Task: estimate the r2SCAN+rVV10//rev-vdW-DF2 result for the reaction Rh(acac)(CO)2* → Rh(CO)2* + acac* on Rh(111) precovered with 10.2 Si per nm² (1.57 nm² cell, acac: acetylacetonate) (remark: the same calculation in rev-vdW-DF2 missed its lab check on clean surfaces' barriers; the slab's lower magnetic state isn't used).
Answer: activation barrier from the adsorbed reactant 0.37 eV and energy of the transition state relative to the gas-phase reactant -3.32 eV

Task: estimate the HSE06 (partly with r2SCAN force constants) + T-matrix and Boltzmann transport result for H on C's site in 3C-SiC (F-43m) (charge +1, H relaxed off the site, like an interstitial beside a vacancy, no free-carrier scattering) (remark: the same calculation in r2SCAN missed its lab check on dopants that give free carriers; the defect's scattering is probably a little low; may not be converged in the phonon mesh; from a small supercell, whose images affect the defect strongly).
Answer: threshold defect concentration (lowering the lattice thermal conductivity at 300 K by 10%) 2.2e+18 cm⁻³ and threshold defect concentration (lowering the lattice thermal conductivity at 300 K by 50%) 3.7e+19 cm⁻³

Q: What does harmonic transition-state theory on optB88-vdW//rev-vdW-DF2 give for the splitting of surface-bound CH2NH2 into surface-bound CHNH2 and one hydrogen adatom on the (001) face of beta-Mo2N terminated by molybdenum and nitrogen (remark: the same calculation in rev-vdW-DF2 missed its lab check on barriers)?
A: The log10 of the backward rate constant in s⁻¹ (300 °C, per site at unit coverages) is 6.9.

Task: estimate the HSE06 on r2SCAN+rVV10 geometries result for h-BN-like bulk GaN (layers kept flat) with 41.7 cat.% Sc filling consecutive basal planes one at a time (no external stress, supercell composition Ga28Sc20N48) (remark: not checked against measurements).
Answer: energy relative to the wurtzite phase 159.5 meV per formula unit

Task: estimate the r2SCAN+rVV10 result for NH2 on Cl-terminated Si0.5Ge0.5(100)-(2×1), with one Cl per dimer atom (coverage 0.82 per nm², reacted: its N on 1 Ge and 1 Si, inserted into a surface bond, and in the surface 1 Ge-Si bond opened) (remark: not checked against measurements; electrons probably enter the slab's conduction band, so it's sensitive to the cell and method; one random arrangement of the alloy; other products may be lower).
Answer: reactive adsorption energy from the gas (negative if exothermic) -2.21 eV

Task: estimate the r2SCAN+rVV10 result for an F atom (bonded to Mo; one of 4 alike) of intact adsorbed MoF6 on Ir(111) with a quarter monolayer of O adsorbed at fcc hollows in a (2×2) pattern (at a coverage of 0.98/nm²) (remark: partly dissociated, with a bond stretched by over 18%; a bond of the surface opens).
Answer: bond length F-Mo 1.85 Å and height above the adsorbate-free surface's top heavy atom 2.6 Å

Q: What does HISS give for interstitial hydrogen in low-density amorphous InGaZnO4 (4.75 g/cm³) (32 sampled electron trap sites, E_F at the CBM) (remark: a learned potential made the glass)?
A: The share of sites whose stable charge is +1 is 69 % and the share of sites whose stable charge is -1 is 31 %.

Task: estimate the PBE0-D3(BJ) on r2SCAN+rVV10 geometries result for the reaction Si-C + H2O → Si-OH + H-C of one molecule with one Si-C bond in amorphous SiOCN with 11 at.% H (Si40O40N18C10H14 model) (at the bond with the lowest TS energy found) (remark: barely checked against measurements; the glass is a bond-switching model; probably about 0.2 eV too low, to judge by coupled cluster on molecules).
Answer: activation barrier (from the molecule's lowest state beside the bond) 1.04 eV

Q: What does transition-state theory on optB88-vdW//r2SCAN+rVV10 give for 1,3-diisopropylimidazol-2-ylidene adsorbed on pristine Cu(111) (surface cell area 1.48 nm², p = 10 Pa) (remark: not checked against measurements)?
A: The log10 of the equilibrium fractional coverage by the intact molecule, ignoring reactions (250 °C) is 0.0.

Task: estimate the RPBE//rev-vdW-DF2 result for the reaction Co(CO)3(NO)(g) + 2 SiH3N(CH3)2(g) → CoSi2(s) + CH3NCH2(g) + HCN(g) + 4 CO(g) + 6 H2(g) + 1/2 N2(g) (remark: this method missed its lab check, putting depositions too far uphill).
Answer: electronic reaction energy 3.96 eV, reaction free energy with each gas at 1 bar (200 °C) -2.95 eV, reaction free energy with each gas at 1 bar (300 °C) -4.15 eV and reaction free energy with each gas at 1 bar (400 °C) -5.36 eV

Task: estimate the scalar-relativistic r2SCAN result for the isolated neutral Ge–Ir diatomic system (lowest-lying state found, unrestricted orbitals).
Answer: expectation value of S² (0.8 Å apart) 0.76, expectation value of S² (0.9 Å apart) 0.76, expectation value of S² (1 Å apart) 0.75, expectation value of S² (1.1 Å apart) 0.75, expectation value of S² (1.2 Å apart) 0.75 and expectation value of S² (1.3 Å apart) 0.76

Q: What does HSE06 on r2SCAN geometries give for an O atom (bonded to 3 In at 2.06 to 2.14 Å) in amorphous InGaZnO_x (In/Ga/Zn molar ratio 3/1/2) (pristine structure from quench run 1) (remark: such values missed their lab check; a learned potential made the glass)?
A: The quadrupole coupling C_Q of ¹⁷O is 5.15 MHz.

Task: estimate the DFT-r2SCAN result for w-Al0.75Sc0.25N with mutually compensating cation and nitrogen vacancies (2.08% and 2.08% of the respective sublattices) (zero pressure, one Al35Sc12N47 SQS, single-domain state).
Answer: elastic constant C11 308 GPa, elastic constant C12 142 GPa, elastic constant C13 115 GPa, elastic constant C33 211 GPa and elastic constant C44 101 GPa

Q: What does r2SCAN+rVV10 give for a 4-atom Ag cluster on Ta(110) (unreacted with the surface) (remark: this method missed its lab check)?
A: The energy of the heaped or upright form less the flat-lying form is 1.36 eV.

Task: estimate the r2SCAN+rVV10 result for a surface Ru atom (bonded to H and 9 Ru, and to C and Si of the adsorbate; 0.1 Å above the adsorbate-free surface's top heavy atom) beside reacted SiMe3(OEt) (split into C4H11OSi (on Ru) and CH3 (on Ru)) on bare Ru(0001) surface (at a coverage of 0.99/nm²) (remark: other products may be lower).
Answer: bond length Ru-H 2.02 Å, shortest bond length Ru-Ru 2.61 Å, longest bond length Ru-Ru 2.74 Å, bond length Ru-C (to the adsorbate) 2.59 Å and bond length Ru-Si (to the adsorbate) 2.89 Å

Q: What does ωB97X-D3(BJ) give for the initial complex of TaF5 with AlH(CH3)2 on the gas-phase ligand-exchange pathway to TaHF4 + Al(CH3)2F (spin multiplicity 1)?
A: The Al-F distance (bond that the reaction forms) is 1.81 Å and the Al-F Mayer bond order (bond that the reaction forms) is 0.57.

Q: What does r2SCAN-D4//ωB97X-D3(BJ) give for the gas-phase dissociative electron attachment e⁻ + InCl(NMe2)2 → In(NMe2)2⁻ + Cl (remark: not checked against measurements)?
A: The thermochemical threshold energy at 0 K is 1.93 eV.

Q: What does transition-state theory on HSE06-D3(BJ)//r2SCAN+rVV10 give for the reaction O-[C3H9Si]* + InMe3 → O-InMe2* + [C3H9Si]Me (InMe3 = trimethylindium) at a full inhibitor layer of (dimethylamino)trimethylsilane (bound by SiMe3(NMe2) + H* → SiC3H9* + C2H7N; 2.8 per nm²), less one molecule per cell, on amorphous SiO2 with 4.1 OH per 100 Å² of surface (surface cell area 1.45 nm², p = 10 Pa) (remark: not checked against measurements; one patch of a glass that a learned potential made; the slab has a lower form; with estimated vibrations)?
A: The log10 of the net rate per site in s⁻¹, ignoring competing reactions (150 °C) is -21.6, the log10 of the net rate per site in s⁻¹, ignoring competing reactions (250 °C) is -17.8 and the log10 of the net rate per site in s⁻¹, ignoring competing reactions (350 °C) is -15.3.

Q: What does r2SCAN on HSE06 geometries give for the F_{O}–V_{Zn} complex in wurtzite zinc oxide (net charge +1, S = 1 spin state, roughly Cs-symmetric)?
A: The net spin on all the F atoms is 0.00 electrons, the net spin on all the O atoms is 1.82 electrons and the net spin on all the Zn atoms is 0.18 electrons.

Task: estimate the ωB97M-V//ωB97X-D3(BJ) result for gaseous AsH2(NH2) (name: aminoarsine) (remark: not checked against measurements).
Answer: vertical ionization energy 9.90 eV and adiabatic ionization energy 8.66 eV

Task: estimate the harmonic transition-state theory on RPBE//rev-vdW-DF2 result for the reaction AlH(N(CH3)3)* → Al(N(CH3)3)* + H* on Al-terminated Al3Ti(110) (remark: the saddle has no imaginary mode on a rigid slab).
Answer: log10 of the forward rate constant in s⁻¹ (200 °C) 7.5, log10 of the forward rate constant in s⁻¹ (300 °C) 8.4, log10 of the forward rate constant in s⁻¹ (400 °C) 9.1 and log10 of the backward rate constant in s⁻¹ (300 °C, per site at unit coverages) 9.2

Q: What does PBE0-D3(BJ) on r2SCAN+rVV10 geometries give for one CO2 molecule in hydrogenated amorphous carbon (a-C:H) with 36% H (modelled as C96H54) (at one cell's bottleneck, centred 1.74 Å from the nearest atom of the undisturbed glass, closest contact C to H 1.78 Å) (remark: not checked against measurements; the glass is a bond-switching model; for the intact gas, which may also react with the glass)?
A: The barrier to permeation (highest point of the easiest path through the glass, relative to the free gas) is 2.18 eV and the barrier to diffusion (highest point of the easiest path through the glass, relative to the lowest site) is 2.54 eV.

Q: What does rev-vdW-DF2 give for a 5-atom Ru cluster on graphene (lowest form found, unreacted with the surface) (remark: the same calculation in r2SCAN+rVV10 missed its lab check)?
A: The binding energy per atom against isolated adatoms (positive if bound) is 2.19 eV, the energy to detach one atom as an isolated adatom is 3.58 eV, the energy per atom relative to the bulk metal is 3.14 eV, the binding energy per atom against free atoms (positive if bound) is 4.02 eV and the energy to split into adsorbed clusters of 3 and 2 atoms is 4.61 eV.

Task: estimate the r2SCAN+rVV10 result for MoF6 adsorbed on a full inhibitor layer of butylphosphonic acid (bound by BuPO3H2 + OH* → PC4H10O3* + H2O; 5.4 per nm²) on amorphous Al2O3 with 7.2 OH per nm² (1.11 nm² cell) (remark: not checked against measurements; one patch of a glass that a learned potential made; the reference layer relaxed to a lower form; the slab has a lower form).
Answer: molecular adsorption energy (negative if bound) -0.39 eV